r2SCAN meta-GGA gives the (101) surface of Mn3FeCo4 (P4/mmm) (ending in Fe over Co) a work function of 3.94 eV.